Calculated properties

* bare GaN(10-10), surface Ga atom (bonded to 3 N, and to O of the adsorbate; level with the adsorbate-free surface's top heavy atom; one of 2 alike) beside reacted HCOOH (split into CHO2 (on Ga) and H (on N)), coverage 1.01 per nm²: r²SCAN+rVV10 (remark: other products may be lower) minimum Ga–N bond length 1.84 Å, d_max(Ga–N) 1.95 Å, Ga–O(ads) bond length 1.97 Å